Calculated properties

Calculations on a substitutional Mo impurity at the W site (next to 6 Si, 2 Ti and 4 W) in Si8 Ti3 V3 W2 (space group Pmm2) (1 of 4 replaced) with HSE06 hybrid DFT yield a ΔE_sub of -0.4 eV.

With MACE-MPA-0 (machine-learned potential), we obtain for Al5 Fe4 Ir1 (space group P4/mmm) a volume per atom of 12 Å³ per atom.

Calculations on O substituting for S (site 2 of 2) in MgZnS2 (space group Pna21) (1 in 16) with DFT (PBEsol) yield a ΔE_sub of -1.3 eV.

Calculations on a neutral Si vacancy (site 2 of 13) in C1 Ge2 Si13 (space group Cm) (periodic cell with 32 atoms) with DFT (PBEsol) yield an average DOS within approximately ±0.4 eV of the Fermi level of 0.162 states/eV per atom.

Calculations on a neutral Mg vacancy (next to 10 Mg and 2 Si) in Mg14 Si1 Zn1 (space group P-6m2) (periodic cell with 32 atoms) with DFT (PBEsol) yield an average DOS within approximately ±0.4 eV of the Fermi level of 0.415 states/eV per atom.

Calculations on a substitutional Te impurity at the Sb site (site 2 of 2) in Al3 Ga1 P2 Sb2 (space group Cm) (1 of 12 replaced) with DFT-LDA (remark: doubtful: it includes the strain energy of another functional's geometry) yield a ΔE_sub of 0.0 eV.

With DFT-LDA, we obtain for a substitutional Zn impurity at the Pd site (4-fold site) in Al2 Pd3 Y1 (space group P63/mmc) (1 of 24 replaced) (remark: doubtful: it includes the strain energy of another functional's geometry) a ΔE_sub of 1.4 eV.

With r2SCAN meta-GGA, we obtain for Mo substituting for W in Nb4WC2N3 (space group P-6m2) (1 in 4) a ΔE_sub of -0.1 eV.